DFT results

[r²SCAN] SrNi3Sn2 in C2/m, #12: mean Sr Bader volume = 20.7 Å³, mean Ni Bader volume = 15.6 Å³, mean Sn Bader volume = 25.8 Å³
[r²SCAN] Sr2PdCu3Sn4 in P-4m2, #115: Sr 4d PDOS at E_F (states/eV/Sr atom) = 0.43, Pd 4d PDOS at E_F (states/eV/Pd atom) = 0.29, Cu 3d PDOS at E_F (states/eV/Cu atom) = 0.12, Sn 5s PDOS at E_F (states/eV/Sn atom) = 0.067, Sn 5p PDOS at E_F (states/eV/Sn atom) = 0.51
[r²SCAN] Mg3InAl in Pnma: EFG V_zz (In) = -2.61 ×10²¹ V/m², indium electric field gradient (EFG) asymmetry parameter = 0.28, absolute value of the nuclear quadrupole coupling constant of indium = 48.8 MHz, In NQR frequency ν_NQR (highest line) = 8.08 MHz, EFG V_zz (Al) = -0.58 ×10²¹ V/m², aluminum electric field gradient (EFG) asymmetry parameter = 0.59
[HSE] Ba4MnTaO8 in Cmmm: calculated VBM–CBM gap = 2.67 eV
[r²SCAN] Sr2PdRhO6 in C2/m, #12: shortest Rh–O bond length = 1.88 Å, shortest Pd–O bond length = 1.98 Å, shortest Sr–O bond length = 2.46 Å
[r²SCAN] Ni2Pt in Pnma, #62: μ_0M_s = 0.61 T, spin polarisation at the Fermi level = -57 %
[r2SCAN+rVV10] Y3Bi2Se in Immm, #71: plasma energy ħω_p = 3.60 eV, rms band velocity at the Fermi level = 6.66 ×10⁵ m/s, bulk resistivity × electron mean free path = 26.1 ×10⁻¹⁶ Ω m², minimum plasma frequency = 3.43 eV, largest principal plasma frequency = 3.81 eV, ρλ product along the best axis = 24.7 ×10⁻¹⁶ Ω m²
[r²SCAN] Hf5AgSn3 in P63/mcm, #193: mean Bader effective charge Q_B of Hf = 1.10 e, mean Bader effective charge Q_B of Ag = -0.98 e, mean Bader effective charge Q_B of Sn = -1.51 e
[HSE] Rb4KCd3F12 in Im-3m: calculated bandgap E_g for a single spin orientation = 6.41 eV
[r²SCAN] LiSmS2 in R-3m, #166: EFG V_zz (Li) = 0.027 ×10²¹ V/m², lithium electric field gradient (EFG) asymmetry parameter = 0.00, absolute value of the nuclear quadrupole coupling constant of lithium = 0.026 MHz, Li NQR frequency ν_NQR (highest line) = 0.013 MHz, EFG V_zz (S) = -0.33 ×10²¹ V/m², sulfur electric field gradient (EFG) asymmetry parameter = 0.00
[r²SCAN] CaLa2Pd4Ge3 in P-4m2, #115: width of the hyperbolic region = 0.00 eV, average imaginary part of the interband relative permittivity (800–2500 nm) = 30
[r²SCAN] Al4C2SeS in I-4, #82: electron effective mass m_n* (density of states) = 0.34 m_0, effective density of states for electrons at T = 300 K = 4.9e+18 per cm³, energy of the next conduction band above the lowest one = 1.74 eV, hole mass = 0.81 m_0, DOS effective mass m*_DOS (holes) = 2.3 m_0, effective density of states for holes at T = 300 K = 8.8e+19 per cm³
[r²SCAN] TmNi10Si2 in P4/nmm, #129: volume-normalized absorption cross section of a small nanosphere in water (400–700 nm) = 15 μm²/μm³, volume-normalized absorption cross section of a small nanosphere in water (700–1350 nm) = 4.5 μm²/μm³
[r2SCAN+U] TlNiRu2O8 in C2/m, #12: Tl 6s PDOS at E_F (states/eV/Tl atom) = 0.060, Tl 6p PDOS at E_F (states/eV/Tl atom) = 0.049, Ni 3d PDOS at E_F (states/eV/Ni atom) = 0.14, Ru 4d PDOS at E_F (states/eV/Ru atom) = 0.61, O 2p PDOS at E_F (states/eV/O atom) = 0.24
[r2SCAN+rVV10 shifted to the HSE06 gap] Ba3Te2F2 in C2/m, #12: photon energy hν at the 1 per micron onset of direct absorption = 2.93 eV, calculated absorption onset energy minus bandgap = 0.33 eV, photon energy hν at the 10 per micron onset of direct absorption = 3.16 eV, optical absorption coefficient for vertical transitions at a wavelength of 589 nm = 0.00 per μm, ideal solar cell efficiency η (thickness L = 0.5 μm, direct absorption) = 4.8 %
[r2SCAN+rVV10] Cd2ZrF8·6H2O in C2/c, #15: mean Bader effective charge Q_B of Cd = 1.48 e, mean Bader effective charge Q_B of Zr = 2.89 e, mean Bader effective charge Q_B of O = -1.25 e, mean Bader effective charge Q_B of H = 0.65 e, mean Bader effective charge Q_B of F = -0.77 e
[r²SCAN] LaY2Pt2 in P4/mbm: real permittivity ε′ at 633 nm = -6.0, imaginary part of the dielectric constant at a wavelength of 633 nm = 19
[r2SCAN+U] Ba2BiCoO6 in I4/mmm, #139: elastic stiffness constant C11 = 204 GPa, elastic stiffness constant C12 = 41.8 GPa, elastic stiffness constant C13 = 81.5 GPa, elastic stiffness constant C33 = 280 GPa, elastic stiffness constant C44 = 76.3 GPa, elastic stiffness constant C66 = 67.1 GPa
[r2SCAN+rVV10] C12H15ClN2OS in P-1, #2: nitrogen 2p occupation number per atom = 3.7, occupied N 2p band centre relative to the VBM = -4.20 eV, sulfur 3p occupation number per atom = 4.0, occupied S 3p band centre relative to the VBM = -2.39 eV, chlorine 3p occupation number per atom = 5.1, occupied Cl 3p band centre relative to the VBM = -3.26 eV
[r²SCAN] Sc2Pd2GaAl3 in Cm: G = 58.0 GPa, E = 149 GPa, Poisson's ratio = 0.28, density ρ = 5.50 g cm⁻³, B = 114 GPa, universal anisotropy index A^U = 0.60
[r²SCAN] IrPt3B2 in C2/m, #12: shortest Ir–B bond length = 2.06 Å, shortest Pt–B bond length = 2.16 Å
[r²SCAN] Ni3Rh3Se8 in R-3m: EFG V_zz (Rh) = -4.19 ×10²¹ V/m², rhodium electric field gradient (EFG) asymmetry parameter = 0.12
[r2SCAN shifted to the HSE06 gap] Tl2PO3 in Pbca: refractive index n along [100] at λ = 589 nm = 2.24, n_b(589 nm) = 2.22, c-axis refractive index at 589 nm = 2.17
[r²SCAN] La2Ni3ZnGe4 in P-4m2, #115: average imaginary part of the interband relative permittivity (800–2500 nm) = 25